1. Cs3P2Ru4Si2Th (P4/nmm): r2SCAN+rVV10 mean atomic volume 34.1 Å³ per atom